Computed values

[MACE-MPA-0 (machine-learned potential)] KLaZrRuO6 (F-43m): lowest optical phonon frequency at Γ (imaginary shown as negative) = -184.6 cm-1